Simulation summary

bare Ru(0001), reaction [C5H9O2]* + HfCl4 → Cl* + [C5H9O2]HfCl3* at a full inhibitor layer of pivalic acid (bound by tBuCOOH → C5H9O2* + ½ H2; 3.8 per nm²), 1.57 nm² cell, gas at 10 Pa by transition-state theory on optB88-vdW//r²SCAN+rVV10 (remark: not checked against measurements; from a constrained structure, not a true saddle; the top may be a constrained point on the way into the layer; with estimated vibrations) => log10 of the rate constant of the reaction from the adsorbed state in s⁻¹ (250 °C) 1.7
amorphous SiO2 with 4.1 OH/nm², reaction O-H* + Hf(MeCp)2Me(OMe) → O-Hf(MeCp)2(OMe)* + CH4 (Hf(MeCp)2Me(OMe) = methoxo(methyl)bis(methylcyclopentadienyl)hafnium) at a full inhibitor layer of trimethoxy(propyl)silane (bound by Si(nPr)(OMe)3 + H* → SiC5H13O2* + CH4O; 2.8 per nm²), less one molecule per cell,, 1.45 nm² cell, gas at 10 Pa by transition-state theory on ωB97M-V//r²SCAN+rVV10 (remark: not checked against measurements; an unconfirmed saddle; one patch of a glass that a learned potential made; the slab has a lower form; with estimated vibrations) => log10 of the rate constant of the reaction from the adsorbed state in s⁻¹ (250 °C) 1.5
Mo(110) (clean surface), reaction MoO2Cl2 → MoO2Cl2* (between the inhibitors) at a full inhibitor layer of ethanethiol (bound by EtSH → C2H5S* + ½ H2; 5.9 per nm²), less one molecule per cell,, 1.54 nm² cell, gas at 10 Pa by transition-state theory on optB88-vdW//r²SCAN+rVV10 (remark: not checked against measurements; from a constrained structure, not a true saddle; the adsorbed precursor is ionized, so this holds only at about one per cell; the top may be a constrained point on the way into the layer; with estimated vibrations) => log10 of the rate constant of the reaction from the adsorbed state in s⁻¹ (400 °C) 12.2
amorphous HfO2 with 6.7 OH per nm², reaction SiMe3(NMe2) → SiMe3* + NMe2* (with further changes of bonds; SiMe3(NMe2) = (dimethylamino)trimethylsilane), 1.19 nm² cell, gas at 10 Pa by transition-state theory on rev-vdW-DF2//r²SCAN+rVV10 (remark: this method missed its lab check on sticking probabilities; one patch of a glass that a learned potential made; with estimated vibrations) => log10 of the rate constant of the reaction from the adsorbed state in s⁻¹ (250 °C) -2.3